{"compound": "tetragonal Cs₂PtF₄Cl₂", "space_group": "I4/mmm", "system": "+2% uniaxial strain along [001], other dimensions held", "method": "r²SCAN", "strain energy per atom [meV/atom]": 0.510, "stress along the uniaxial loading direction (positive for tension) [GPa]": 0.346}